Calculated properties

Task: estimate the DFT (r2SCAN) result for ordered Ta₁.₅Nb₀.₅CN (space group Pmm2).
Answer: formation energy -0.81 eV per atom

Q: What does vdW-DF3-opt2 give for AgTa₂ (space group P4/nmm)?
A: The density of states within about 0.2 eV of the Fermi level is 0.653 states/eV per atom.

Task: estimate the DFT (r2SCAN) result for LuOH (space group R3̄m).
Answer: formation energy -2.46 eV per atom

Task: estimate the rMS-RPBEl result for ZnSiN₂ (space group R3̄m) (+0.5% uniaxial strain along [11-20]).
Answer: volume 8.8 Å³ per atom

Task: estimate the DFT (r2SCAN) result for Zn₃Mg₃GeS₈ (space group C2/m).
Answer: mean distance from the S site to its first shell of neighbours 2.541 Å

Task: estimate the DFT (r2SCAN) result for AlP (space group P4₂/mnm) (+1% biaxial strain in the (100) plane).
Answer: energy relative to the unstrained cell 1.812 meV/atom and mean in-plane stress, positive in tension 1.384 GPa

Task: estimate the vdW-DF-C09 result for AlInMgO₄ (space group R3m).
Answer: hole mass (harmonic mean over directions) 2.518 m_e

Q: What does MS0 give for IrRh2Pt (space group I-4m2)?
A: The density of states within about 0.2 eV of the Fermi level is 1.146 states/eV per atom and the mean Fermi velocity is 4.542 10⁵ m/s.

Task: estimate the GFN1-xTB (tight binding) result for PbSi₃Ge₄ (space group Pm).
Answer: bulk modulus 67 GPa

Task: estimate the r2SCANh result for In₂S₃ (space group R3̄c) (-3% biaxial strain in the (11-20) plane).
Answer: calculated smallest direct gap 1.974 eV
In experiments on unstrained In2S3 (β, I41/amd), the smallest direct gap is 2.03 eV (300 K, optical).

Task: estimate the hybrid DFT (HSE06) result for Al₆GaN₃As₄ (space group C2/m).
Answer: formation energy -0.44 eV per atom

Task: estimate the hybrid DFT (HSE06) result for MgSiPAs (space group I212121).
Answer: calculated band gap 1.89 eV

Task: estimate the r2SCAN+D3(BJ) result for ordered SnSe₁.₅Te₀.₅ (space group P3m1).
Answer: density of states within about 0.2 eV of the Fermi level 0.151 states/eV per atom

Task: estimate the hybrid DFT (HSE06) result for Ag₂CaSe₂ (space group P3̄m1).
Answer: mean electron effective mass 0.15 electron masses

Q: What does DFT-LDA give for Sc2CrAuC (space group P4/mmm) (at 4 GPa)?
A: The net magnetic moment is 0.31 μB per atom.

Task: estimate the PET-OMat-S (machine-learned potential) result for double perovskite TaScBa₂O₆ (space group Fm3̄m).
Answer: lowest optical phonon at the zone centre (negative if imaginary) 111.2 cm⁻¹

Task: estimate the r2SCAN+D3(BJ) result for YBiOS2 (space group Ima2).
Answer: mean electronic relative permittivity 8.311 and long-wavelength refractive index (mean over directions) 2.883

Q: What does hybrid DFT (HSE06) give for Ru₆NbTi (space group P4/mmm)?
A: The volume is 14.0 Å³ per atom.

Task: estimate the LDA+U+SOC result for Ni₂Ge₃O₈ (space group C2/m).
Answer: largest spin moment on one atom 1.777 μB and largest orbital moment on one atom, in size 0.262 μB

Task: estimate the DFT (PBEsol) result for IrPbCsH₆ (space group P3m1) (on the lattice of RbPbIrH6).
Answer: static dielectric constant 21.8

Q: What does revTPSS give for Li2TaNbO6 (space group Amm2) (+1% biaxial strain in the (001) plane)?
A: The volume is 14.4 Å³ per atom.

Task: estimate the hybrid DFT (HSE06) result for NiIr₂La₂ (space group Immm) (+3% biaxial strain in the (001) plane).
Answer: lowest optical phonon at the zone centre (negative if imaginary) 59.60 cm⁻¹

Task: estimate the BEEF-vdW result for TiSiC2 (space group P-4m2).
Answer: hole mass (harmonic mean over directions) 1.263 m_e, shear modulus (Hill average) 65.44 GPa, Young's modulus (Hill average) 174.7 GPa, elastic constant C11 342.8 GPa and elastic constant C12 58.76 GPa

Task: estimate the hybrid DFT (HSE06) result for CuPdAsO (space group P4/nmm).
Answer: lowest optical phonon at the zone centre (negative if imaginary) 15.92 cm⁻¹